Simulation summary

Compound; Space group; Functional; Hyperbolic spectral bandwidth Δ(ħω) [eV]; Average interband dielectric loss factor ε″ over the 800–2500 nm band
Ca6Mg5Zn; Cmmm, orthorhombic; r²SCAN; 0.00; 8.1
SrLa2Te3; P-3m1, trigonal; r2SCAN+rVV10; 0.47; 10
Mg3Cu4; I4/mmm, tetragonal; r²SCAN; 0.00; 24
Sr2Ag4Zn3Ga; P-4m2; r²SCAN; 0.00; 49
Hf2Au8Al; Immm, orthorhombic; r²SCAN; 0.00; 39
TiNi5Ge; P4/mmm, tetragonal; r²SCAN; 0.00; 36
TiTa5Nb4; C2/m; r²SCAN; 0.00; 26
V2CoRh3; Cmmm; r²SCAN; 0.00; 56